Simulation summary

According to HISS, a two-dimensional (2D) nanosheet of NiRe2O8 [P-3m1, #164] (2 ML) has an electron affinity (EA) of 4.46 eV.

According to r2SCAN+D3(BJ), Sb incorporated on the C sublattice (SbC) in trigonal silver fulminate (AgNCO) [R-3, #148] (1-in-6 replacement) has a total spin moment ms of the cell of 1 Bohr magnetons and a largest local magnetic moment (spin contribution) of 0.323 Bohr magnetons.

According to PBEsol, Bi substituting for Ge in FeGe2 [I4/mcm] (1 in 16) has a density of electronic states g(E) within roughly 0.4 eV on either side of the Fermi level of 0.603 states/eV per atom, a spin polarization around the Fermi energy of -29.35 %, a total spin moment ms of the cell of 8.84 Bohr magnetons and a largest local magnetic moment (spin contribution) of 1.288 Bohr magnetons.

At the HSE06 level, Cd3In2O6 [R3m] shows a ΔHf of -1.26 eV/atom.

According to PBEsol, Mn2Fe3(100) surface [C2/m, #12] (5.7 Å thin film) has an E_vac − EF of 4.14 eV.

According to r2SCAN, Ga incorporated on the Sn sublattice (GaSn) in SnGeSi4 [P-3m1, #164] (1-in-6 replacement) has a density of electronic states g(E) within roughly 0.4 eV on either side of the Fermi level of 0.074 states/eV per atom.

According to BEEF-vdW, Zn substituting for Cu in YbCuSb [P63/mmc] (1 in 8) (remark: doubtful: it includes the strain energy of another functional's geometry) has a ΔE_sub of 0.64 eV.

At the r2SCAN+SOC level, a neutral Ge vacancy (VGe) (site 2 of 9) in SnGe9Si6 [R3m, #160] (periodic cell with 48 atoms) shows a calculated gap between the highest occupied and lowest unoccupied levels of 0.000 eV.